Simulation summary

A Hf atom (bonded to 5 O at 1.99 to 2.18 Å and 1 Zn at 3.06 Å; 2.0 Å from the defect's centre; at the interface) at an O vacancy (charge 0; 0.1 Å into the amorphous HfO2 from the interface) in a stack of a-HfO2/a-In3GaZn2O8 stack was studied in PBEsol ΔSCF on HSE06 geometries (remark: atoms' shifts narrowly missed their lab check; one small model of the interface; the frozen core made Hf's shifts 21% too large in test molecules), where its change in the same atom's Hf 4f binding energy on introducing the defect equals -0.08 eV, its initial-state term of ΔE_B(Hf 4f) relative to the same atom in the defect-free model equals 0.29 eV and its screening part of the defect-induced Hf 4f core-level shift (same atom, with vs. without the defect) equals -0.37 eV.